Simulation summary

DFT-r2SCAN gives IrCo14Fe (space group Amm2, no. 38) an average Bader charge of Fe of 0.44 e, an average Bader charge of Co of 0.03 e and an average Bader charge of Ir of -0.90 e.
DFT-r2SCAN predicts that AuPd6Sr2Sb (space group C2/m, no. 12) has an average Bader charge of Sr of 1.46 e, an average Bader charge of Pd of -0.44 e, an average Bader charge of Au of -0.58 e and an average Bader charge of Sb of 0.31 e.
r2SCAN+rVV10 predicts that InLi2NaBr6 (space group R3, no. 146) has an average Bader charge of Na of 0.87 e, an average Bader charge of Li of 0.91 e, an average Bader charge of In of 1.55 e and an average Bader charge of Br of -0.71 e.
r2SCAN+U predicts that Ge2MoO6 (space group C2/c, no. 15) has an average Bader charge of Ge of 2.56 e, an average Bader charge of Mo of 2.43 e and an average Bader charge of O of -1.26 e.
DFT-r2SCAN gives In2LaSr (space group P2_1/m, no. 11) an average Bader charge of Sr of 1.34 e, an average Bader charge of La of 1.33 e and an average Bader charge of In of -1.33 e.
DFT-r2SCAN predicts that ZnAu3Th2 (space group Imm2, no. 44) has an average Bader charge of Th of 1.77 e, an average Bader charge of Au of -1.14 e and an average Bader charge of Zn of -0.10 e.
DFT-r2SCAN gives TiLaPO (space group P4/nmm, no. 129) an average Bader charge of La of 2.00 e, an average Bader charge of Ti of 1.23 e, an average Bader charge of P of -1.88 e and an average Bader charge of O of -1.35 e.
r2SCAN+rVV10 gives PtNi2Te6 (space group C2/m, no. 12) an average Bader charge of Ni of 0.08 e, an average Bader charge of Pt of -0.46 e and an average Bader charge of Te of 0.05 e.
DFT-r2SCAN predicts that La2AgZn5 (space group Cmcm) has an average Bader charge of La of 1.44 e, an average Bader charge of Ag of -1.00 e and an average Bader charge of Zn of -0.38 e.
DFT-r2SCAN gives GaCrCo2 (space group Fm-3m, no. 225) an average Bader charge of Co of -0.46 e, an average Bader charge of Cr of 0.74 e and an average Bader charge of Ga of 0.18 e.
DFT-r2SCAN predicts that TcEu3O6 (space group R-3, no. 148) has an average Bader charge of Eu of 1.90 e, an average Bader charge of Tc of 2.11 e and an average Bader charge of O of -1.30 e.
r2SCAN+rVV10 gives MoO2ICl (space group Cc) an average Bader charge of Mo of 2.50 e, an average Bader charge of O of -0.95 e, an average Bader charge of I of -0.13 e and an average Bader charge of Cl of -0.48 e.
DFT-r2SCAN predicts that Al3Mn2Si (space group Fd-3m, no. 227) has an average Bader charge of Mn of -1.22 e, an average Bader charge of Al of 1.19 e and an average Bader charge of Si of -1.12 e.
DFT-r2SCAN gives Al2ZnCu5 (space group I4_1/amd, no. 141) an average Bader charge of Cu of -0.64 e, an average Bader charge of Zn of 0.09 e and an average Bader charge of Al of 1.56 e.
DFT-r2SCAN gives ordered Sr0.5Ca0.5Al (space group Cmcm, no. 63) an average Bader charge of Sr of 1.18 e, an average Bader charge of Ca of 0.76 e and an average Bader charge of Al of -0.97 e.
DFT-r2SCAN predicts that CoFe2 (space group Cmcm, no. 63) has an average Bader charge of Fe of 0.13 e and an average Bader charge of Co of -0.26 e.
DFT-r2SCAN gives SnCo4Ti3 (space group P4/mmm, no. 123) an average Bader charge of Ti of 1.35 e, an average Bader charge of Co of -0.98 e and an average Bader charge of Sn of -0.13 e.
DFT-r2SCAN predicts that BaZn2B2O6 (space group P2_12_12_1, no. 19) has an average Bader charge of Ba of 1.68 e, an average Bader charge of Zn of 1.34 e, an average Bader charge of B of 2.41 e and an average Bader charge of O of -1.53 e.
r2SCAN+U predicts that CrCoCsF6 (space group C2/m, no. 12) has an average Bader charge of Cs of 0.95 e, an average Bader charge of Co of 1.57 e, an average Bader charge of Cr of 2.07 e and an average Bader charge of F of -0.76 e.
DFT-r2SCAN gives PtCaSb (space group P-6m2, no. 187) an average Bader charge of Ca of 1.47 e, an average Bader charge of Pt of -1.23 e and an average Bader charge of Sb of -0.24 e.
DFT-r2SCAN gives CeSi5 (space group Immm, no. 71) an average Bader charge of Ce of 1.37 e and an average Bader charge of Si of -0.27 e.
DFT-r2SCAN gives RhLiNa2H6 (space group P-3m1, no. 164) an average Bader charge of Na of 0.86 e, an average Bader charge of Li of 0.88 e, an average Bader charge of Rh of -0.01 e and an average Bader charge of H of -0.43 e.
r2SCAN+rVV10 gives Fr2Pb3I8 (space group C2/m) an average Bader charge of Fr of 0.84 e, an average Bader charge of Pb of 1.02 e and an average Bader charge of I of -0.59 e.
DFT-r2SCAN gives Zn8Cu3Sr3 (space group Immm, no. 71) an average Bader charge of Sr of 1.35 e, an average Bader charge of Cu of -0.47 e and an average Bader charge of Zn of -0.33 e.
DFT-r2SCAN gives AgLiSe (space group Pmn2_1, no. 31) an average Bader charge of Li of 0.88 e, an average Bader charge of Ag of 0.28 e and an average Bader charge of Se of -1.16 e.
DFT-r2SCAN gives Ag2Ca5Si2 (space group Cmce, no. 64) an average Bader charge of Ca of 1.33 e, an average Bader charge of Ag of -1.45 e and an average Bader charge of Si of -1.88 e.
DFT-r2SCAN gives Cr2W3 (space group P4/mmm, no. 123) an average Bader charge of W of -0.17 e and an average Bader charge of Cr of 0.26 e.
r2SCAN+rVV10 gives Au2Ba2SbAs (space group P-6m2, no. 187) an average Bader charge of Ba of 1.36 e, an average Bader charge of Au of -0.73 e, an average Bader charge of Sb of -0.49 e and an average Bader charge of As of -0.78 e.
DFT-r2SCAN predicts that La2PtSi (space group P21/m) has an average Bader charge of La of 1.44 e, an average Bader charge of Pt of -1.73 e and an average Bader charge of Si of -1.14 e.
DFT-r2SCAN predicts that Ru4Ga3Ge (space group Pmmm) has an average Bader charge of Ru of -0.53 e, an average Bader charge of Ga of 0.58 e and an average Bader charge of Ge of 0.39 e.
r2SCAN+rVV10 predicts that AgCs2I5 (space group Fmmm, no. 69) has an average Bader charge of Cs of 0.83 e, an average Bader charge of Ag of 0.31 e and an average Bader charge of I of -0.39 e.
DFT-r2SCAN predicts that Zn2Ba2Ge (space group C2/m, no. 12) has an average Bader charge of Ba of 1.17 e, an average Bader charge of Zn of -0.55 e and an average Bader charge of Ge of -1.24 e.